Simulation summary

- trimethyl(pyrrolidino)silane adsorbed on amorphous HfO2 with 6.7 OH per nm², coverage 0.84 per nm², intact: r²SCAN+rVV10 (remark: one small patch, and a learned potential made the glass) substrate deformation energy E_def,sub 0.31 eV, adsorbate strain energy (distortion/interaction analysis) 0.24 eV, interaction energy between the deformed adsorbate and the deformed surface -1.80 eV, nonlocal dispersion contribution to the adsorption energy -0.82 eV
- an extra Ga atom in hydrogenated amorphous carbon (a-C:H) with 36% H, Fermi level at mid-gap: HSE06 on r²SCAN geometries (remark: not checked against measurements; the glass is a bond-switching model; no lower charge was tried; charge or spin leaves the guest in some cells) q of the most stable charge state 0.00 e
- rearranged bare β-Ga2O3(010) after HBr adsorption to a coverage of 7.3 nm⁻², surface area of 1.37 nm² per cell: r²SCAN+rVV10 (remark: a rebuilt layer, which a real surface needn't reach) number of cleaved back bonds in the supercell 15
- the reaction Mo(CH3)Cl4* → MoCl4* + CH3* on Mo(321): rev-vdW-DF2 (remark: this method missed its lab check; only an estimate, as no saddle converged) activation energy from the adsorbed reactant 0.18 eV
- a-Si3N4 with 4.3 NH2/nm² and 4.3 NH/nm², Cl atom (bonded to Cl, and to N of the surface) of intact adsorbed Cl2, at a coverage of 0.86/nm²: HSE06 ΔSCF on r²SCAN+rVV10 geometries (remark: not checked against measurements; one small patch, and a learned potential made the glass; the surface is metastable, as it has a lower form; less sure, as electrons probably drifted into a level that the hole pulls down) ΔBE(Cl 2p3/2) vs. Cl bonded to Cl in Cl2(g) -4.02 eV
- a-Al2O3 (7.2 OH/nm²), reaction O-[C4H12NSi]* + Mo(NMe2)4 → O-Mo(NMe2)3* + [C4H12NSi]NMe2 (Mo(NMe2)4 = tetrakis(dimethylamido)molybdenum) at a full inhibitor layer of bis(dimethylamino)dimethylsilane (bound by SiMe2(NMe2)2 + H* → SiC4H12N* + C2H7N; 1.8 per nm²), A = 1.11 nm² per cell: rev-vdW-DF2//r²SCAN+rVV10 (remark: not checked against measurements; an unconfirmed saddle; its electronic state is in doubt; one patch of a glass that a learned potential made; the slab has a lower form) E_TS − E(separated reactants) 2.18 eV, barrier height measured from the adsorbed state 2.74 eV
- dissociation of adsorbed RuO3(OH) into RuO4* and H* on Al-terminated RuAl(100): harmonic transition-state theory on optB88-vdW//rev-vdW-DF2 (remark: the same calculation in rev-vdW-DF2 missed its lab check on barriers; the surface itself rearranges) log10 of the reverse rate coefficient in s⁻¹ per surface site at 300 °C, for unit coverages of the reacting species 2.1
- the reaction CH3OH* → CH3O* + H* on Si-terminated Mo5Si3(110): rev-vdW-DF2 (remark: this method missed its lab check) activation energy from the adsorbed reactant 0.41 eV, TS energy vs. gas-phase reactant -0.23 eV
- slab of hexagonal wurtzite Al0.75Sc0.25N(0001) in contact on both sides with the Ti-terminated surface of short-circuited TiB2(0001) electrodes, 8 cation planes thick, ordered alloy with zigzag chains of the rarer cation, AlB2-type TiB2 strained to fit the film, abrupt single-domain model, planes counted from the interface that the polarization points away from: r²SCAN+rVV10 (remark: not checked against measurements; the electrode is strained by up to 6.8%) out-of-plane polar cation–anion displacement δ_z in cation plane 7 0.56 angstrom, out-of-plane polar cation–anion displacement δ_z in cation plane 8 0.53 angstrom
- melt-quenched amorphous InGaZnO4 (quench rate 270 K/ps), Zn atom (bonded to 3 O at 1.90 to 1.97 Å), pristine structure from quench run 8: r²SCAN with semicore states (remark: such values missed their lab check; a learned potential made the glass) ⁶⁷Zn C_Q 48.2 MHz
- amorphous In2O3 (a-In2O3), O atom (bonded to 3 In; 3.10 Å from the defect) (the higher in coupling of 2 such) at an O vacancy holding one H (charge +1; as H on metal; the missing O was bonded to 3 In; nearest metals In at 2.1 Å, In at 2.3 Å, In at 3.1 Å, In at 3.7 Å and In at 3.9 Å): LAK on r²SCAN geometries (remark: such values missed their lab check; a learned potential made the glass; includes a lasting rearrangement of the glass) NQCC C_Q for ¹⁷O 4.01 MHz
- isolated system of one neutral chromium atom and one neutral zirconium atom, lowest-lying state found, unrestricted orbitals: scalar-relativistic r²SCAN number of unpaired electrons (n_α − n_β) at r = 0.8 Å 0.00, number of unpaired electrons (n_α − n_β) at r = 0.9 Å 0.00, number of unpaired electrons (n_α − n_β) at r = 1 Å 0.00, number of unpaired electrons (n_α − n_β) at r = 1.1 Å 0.00, number of unpaired electrons (n_α − n_β) at r = 1.2 Å 0.00, number of unpaired electrons (n_α − n_β) at r = 1.3 Å 0.00
- α-quartz silicon(IV) oxide [#154], defect pair of carbon incorporated on the silicon sublattice and carbon incorporated on the silicon sublattice, charge +1, spin 1/2, about C1 symmetry, nucleus: O with 2 Si at 1.60 to 1.61 Å, 2.6 Å from the atom with the most spin: r²SCAN on HSE06 geometries eQV_zz/h at the ¹⁷O nucleus -5.04 MHz, spin-up minus spin-down electron count in the atom's Voronoi cell 0.020 electrons
- H-terminated Si(110) (one H per surface Si atom), etch step (*Si)(*SiH)2Si(OH) + H2O(g) + NH3(g) → (*Si)(*SiH)Si(OH)2 + *SiH2 + NH3(g) (H2O breaking the Si-Si chain bond, with NH3 as the proton's relay), simulation cell of 1.25 nm²: rev-vdW-DF2//r²SCAN+rVV10 (remark: not checked against measurements) energy of co-adsorption of both molecules prior to reaction (exothermic negative) -0.92 eV, reaction energy from separated reactants to separated products 0.32 eV, ΔE_rxn (separated reactants → separated products, best site found) 0.21 eV, relative energy of the adsorbed product state (separated reactants = 0) -0.22 eV, desorption energy E_des of the volatile product 0.54 eV
- amorphous In-Zn oxide (In:Zn = 1:5), metal with a share of the trapped electrons at an O vacancy (charge 0): r²SCAN ΔSCF (remark: not checked against measurements; a learned potential made the glass; some sites may ionize in a larger cell) In 3d binding energy minus its mean value in the defect-free film (averaged over 5 In sites) -0.22 eV, minimum In 3d core-level shift (CLS) across 5 In sites, referenced to the mean In binding energy in the defect-free film -0.49 eV, highest In 3d core-level shift among 5 In sites, relative to the mean In 3d binding energy of the defect-free film 0.06 eV, site-to-site variation (1σ) in the In 3d core-level shift across the 5 sites where the atom in question is In 0.21 eV, Zn 2p binding energy minus its mean value in the defect-free film (averaged over 9 Zn sites) -0.03 eV, minimum Zn 2p core-level shift (CLS) across 9 Zn sites, referenced to the mean Zn binding energy in the defect-free film -0.45 eV
- Ta at the Ru(0001)/O-terminated α-quartz SiO2(0001) coincidence interface, one impurity atom per 0.82 nm², near-coincidence match of 13:4 surface cells, in-plane rotation 13.9°, misfit accommodated by straining SiO2 -0.9% and -0.9%: DFT (r2SCAN) (remark: not checked against measurements; an idealized interface, with no sites tried inside the SiO2; a lower, rearranged form isn't counted) lowest segregation energy, referenced to a substitutional site in bulk Ru (negative values favour segregation) -2.20 eV